r²SCAN run on CuAl2 (I4/mcm), Ti-O pair (Ti on Al's site and interstitial O), θ phase structure, 96-site supercell finished: Ti–O interatomic distance (most energetically favourable geometry identified) = 3.68 Å
B3LYP-D4/C-PCM run on transition state in the aqueous cleavage of the Ti-O bond of TiF3-OTi(OH)3 (a cluster model of TiO2) by water, 3 further explicit waters, in pure water, hydrolysis; at this point: Ti-O breaks finished: Ti-O bond distance (bond to the leaving group) = 3.026 Å, absolute value of the imaginary frequency = 98 cm⁻¹
B3LYP-D4/C-PCM run on third intermediate in the aqueous cleavage of the Ti-O bond of Ti(OH)3-OTi(OH)3 (a cluster model of TiO2) by H3PO4, 3 further explicit waters, etchant at 1 mol/L, a path on which the metal first binds the new group; at this point: with the bond whole and a new group other than water on the metal finished: Ti-O bond distance (bond to the leaving group) = 2.118 Å
B3LYP-D4/C-PCM run on first activated complex formed when an aqueous HF2⁻ ion breaks the titanium–oxygen bond of the TiO2 model compound Ti(OH)2F-OTi(OH)3, 3 further explicit waters, etchant at 1 mol/L, a path on which the metal first binds the new group; at this point: Ti-F forms and H transfer finished: Ti-O bond distance (bond to the leaving group) = 1.802 Å, absolute value of the imaginary frequency = 89 cm⁻¹, incipient Ti–F bond length = 2.907 Å, attack angle relative to the bond to the leaving group = 79 °
B3LYP-D4/C-PCM run on third transition state in the aqueous cleavage of the Ti-O bond of Ti(OH)3-OTi(OH)3 (a cluster model of TiO2) by HF2⁻ with NH4⁺, 3 further explicit waters, etchant at 1 mol/L, its parts already together, a path on which the metal first binds the new group; at this point: Ti-O breaks finished: Ti-O bond distance (bond to the leaving group) = 3.247 Å, absolute value of the imaginary frequency = 63 cm⁻¹
B3LYP-D4/C-PCM run on the first intermediate in the aqueous cleavage of the Ti-O bond of Ti(OH)3-OTi(OH)3 (a cluster model of TiO2) by H2PO4⁻, 3 further explicit waters, etchant at 1 mol/L, a path on which the metal first binds the new group; at this point: with the bond whole and a new group other than water on the metal finished: Ti-O bond distance (bond to the leaving group) = 1.796 Å
B3LYP-D4/C-PCM run on the second intermediate in the aqueous cleavage of the Ti-O bond of TiF3-OTi(OH)3 (a cluster model of TiO2) by F⁻, 3 further explicit waters, etchant at 1 mol/L, a path on which the metal first binds the new group; at this point: with the bond whole and a new group other than water on the metal finished: Ti-O bond distance (bond to the leaving group) = 2.025 Å
ωB97X-D3(BJ) run on gaseous TiOI2⁻, doublet, anion of: diiodooxotitanium finished: distance between the titanium and oxygen atoms = 1.625 Å, central atom–ligand distance d(Ti–I) = 2.693 Å, I-Ti-I bond angle = 122 °, ∠I–Ti–O = 119 °